| Compound | Case | Method | Remark | Gain of s electrons in the atom's sphere (relative to the same atom without the defect) |
|---|---|---|---|---|
| InGaZnO₄ (amorphous, low density, 5.24 g/cm³) | Ga atom (with a share of the trapped electrons; neighbours O at 1.92, 2.01 and 2.09 Å; nearest metal Zn at 2.44 Å; 1.55 Å from the defect) at an O vacancy (charge 0; the missing O was bonded to 2 Ga and 1 Zn; nearest metals Zn at 1.5 Å, Ga at 1.5 Å, Ga at 2.6 Å, In at 3.3 Å and In at 3.8 Å) | r2SCAN | a learned potential made the glass; includes a lasting rearrangement of the glass | 0.24 |